Calculated properties

Q: What does r2SCAN give for a S-on-N substitution in GaHf₃N₂ (space group P6₃/mmc) (sublattice concentration 1/16)?
A: The unit cell dimension a is 3.202 Å, the c is 19.37 Å, the mean dopant-site bond length (CN = 6) is 2.434 Å and the change in average atomic volume is 1.773 %.

Q: What does r2SCAN give for a vanadium-on-Ti substitution (site 1 of 2) in AlCTi₂ (space group R3m) (sublattice concentration 1/14)?
A: The unit cell dimension a is 3.038 Å, the c is 20.57 Å, the mean dopant-site bond length (CN = 3) is 2.018 Å and the change in average atomic volume is -1.172 %.

Task: estimate the r2SCAN result for Au substituting for Cu (site 1 of 2) in Ag3Cu4 (space group R3) (1 in 16).
Answer: unit cell dimension a 7.200 Å, c 6.678 Å, mean dopant-site bond length (CN = 12) 2.770 Å and change in average atomic volume 1.665 %

Task: estimate the r2SCAN result for Sn substituting for Bi in Cs3Bi2 (space group C2/c) (25% Sn).
Answer: unit cell dimension a 10.33 Å, unit-cell parameter b 10.35 Å, c 10.34 Å, average distance from the dopant site to its nearest neighbor 2.791 Å and change in average atomic volume 0.359 %

Task: estimate the r2SCAN+D3(BJ) result for Pt₂Se₈SnTa (space group Pm).
Answer: unit cell dimension a 5.875 Å, unit-cell parameter b 3.686 Å, c 12.95 Å, ρ 7.825 g cm⁻³, mean nearest-neighbor separation 2.542 Å and lattice parameter β (conventional cell) 90.64 degrees

Task: estimate the HSE06 result for Bi2InO4F (space group C2/m).
Answer: unit cell dimension a 10.71 Å, unit-cell parameter b 3.419 Å and c 6.841 Å

Task: estimate the r2SCAN result for a Fe-on-Cu substitution in Co₄CuTa (space group F4̄3m) (sublattice concentration 1/4).
Answer: unit cell dimension a 6.619 Å, mean dopant-site bond length (CN = 16) 2.784 Å and change in average atomic volume 0.106 %

Task: estimate the r2SCAN+D3(BJ) result for S₃Se₃Sn₂Ta (space group Cm).
Answer: unit cell dimension a 13.68 Å, unit-cell parameter b 3.618 Å, c 8.977 Å, ρ 5.781 g cm⁻³, mean nearest-neighbor separation 2.560 Å and lattice parameter β (conventional cell) 103.7 degrees

Q: What does r2SCAN give for Ta substituting for Hf in CsRbAg2HfSe4 (space group P2) (1 in 4)?
A: The unit cell dimension a is 6.320 Å, the unit-cell parameter b is 6.241 Å, the c is 7.729 Å, the mean dopant-site bond length (CN = 4) is 2.484 Å and the change in average atomic volume is -0.266 %.

Q: What does HSE06 give for FrPbCO3F (space group P-6m2)?
A: The unit cell dimension a is 5.472 Å, the c is 5.073 Å, the ρ is 6.429 g cm⁻³, the mean nearest-neighbor separation is 1.908 Å and the minimum nearest-neighbour distance is 1.282 Å.

Q: What does HSE06 give for a Cd-on-Hg substitution in Ag₂HgI₄ (space group I4̄2m) (sublattice concentration 1/8)?
A: The unit cell dimension a is 6.609 Å, the c is 12.81 Å, the mean dopant-site bond length (CN = 4) is 2.819 Å and the change in average atomic volume is 0.098 %.

Task: estimate the r2SCAN result for BiSb₄Sc₅ (space group Immm).
Answer: unit cell dimension a 4.176 Å, unit-cell parameter b 5.908 Å and c 20.90 Å

Q: What does r2SCAN+D3(BJ) give for a Sb-on-Te substitution (site 2 of 2) in Pt₂SSe₂Te (space group Cm) (x_Sb = 16.7%)?
A: The unit cell dimension a is 12.22 Å, the unit-cell parameter b is 3.759 Å, the c is 12.51 Å, the mean dopant-site bond length (CN = 3) is 2.646 Å and the change in average atomic volume is -1.136 %.

Task: estimate the r2SCAN result for a P-on-C substitution in CN₂Zr₃ (space group P6̄m2) (sublattice concentration 1/6).
Answer: unit cell dimension a 3.243 Å, c 16.72 Å, mean dopant-site bond length (CN = 6) 2.468 Å and change in average atomic volume 2.170 %

Q: What does HSE06 give for SeTeZn₂ (space group Cm)?
A: The unit cell dimension a is 13.88 Å, the unit-cell parameter b is 4.196 Å, the c is 7.251 Å, the ρ is 5.391 g cm⁻³, the mean nearest-neighbor separation is 2.519 Å and the lattice parameter β (conventional cell) is 100.2 degrees.

Task: estimate the r2SCAN result for a Na-on-Au substitution in A15 AuTa₃ (sublattice concentration 1/8).
Answer: unit cell dimension a 5.216 Å, mean dopant-site bond length (CN = 12) 2.908 Å and change in average atomic volume 0.317 %

Q: What does r2SCAN give for Al₃CuGe₂Mg₃ (space group P31m)?
A: The unit cell dimension a is 6.678 Å and the c is 4.018 Å.

Q: What does PBEsol give for Ca substituting for Sr in tetragonal SrTiO3 (space group I4/mcm) (1 in 8)?
A: The unit cell dimension a is 5.468 Å, the c is 7.810 Å, the mean dopant-site bond length (CN = 12) is 2.724 Å and the change in average atomic volume is -0.698 %.

Task: estimate the r2SCAN result for Ga₃InN₈Sc₄ (space group P3m1).
Answer: unit cell dimension a 3.395 Å and c 21.46 Å

Experimentally, InNi4Y (F-43m) has a = 7.034 Å (MgCu4Sn type).
Q: What does r2SCAN give for InNi₄Y (space group F4̄3m)?
A: The unit cell dimension a is 6.988 Å.

Task: estimate the r2SCAN result for Ni3InSn5 (space group P6/mmm).
Answer: unit cell dimension a 5.170 Å and c 8.111 Å

Q: What does r2SCAN give for Sb₃Sc₄Te (space group Cmmm)?
A: The unit cell dimension a is 8.322 Å, the unit-cell parameter b is 11.77 Å and the c is 4.159 Å.

Q: What does r2SCAN give for Pd2Ge (space group P31m)?
A: The unit cell dimension a is 6.692 Å and the c is 3.489 Å.

Q: What does HSE06 give for a S-on-Cl substitution in Br₂ClHK₄ (space group P2/m) (sublattice concentration 1/4)?
A: The unit cell dimension a is 7.874 Å, the unit-cell parameter b is 4.548 Å, the c is 7.794 Å, the mean dopant-site bond length (CN = 6) is 3.211 Å and the change in average atomic volume is 0.631 %.